Calculated properties

Formula	Space group	System	Theory	Remark	Result
Mg2Cu3Si	P63/mmc	dilute Ga solute	r²SCAN	it replaces Si; with a chemical potential of -0.85 eV for the replaced atom	heat of solution from its element -0.85 eV
scheelite-type strontium molybdate	I4_1/a	C_O	r2SCAN with HSE06 band edges	further charges may be stable	unpaired electrons (charge -2) 0.00
CaSc4Rh5(101) surface	P4/mmm	terminated by half a layer of CaRh over ScRh	r²SCAN	-	tensile surface stress averaged over directions 0.8 N/m
HgCd2S3	Cmc21	interstitial S	r2SCAN+rVV10 with HSE06 band edges	-	zero phonon line (electron capture at charge +1) 1.05 eV; relaxation energy (electron capture at charge +1) 0.46 eV; mean phonon energy (electron capture at charge +1) 30 meV; classical barrier to nonradiative capture (electron capture at charge +1) 0.19 eV; emission peak if radiative (electron capture at charge +1) 0.59 eV; emission width at 300 K (electron capture at charge +1) 0.38 eV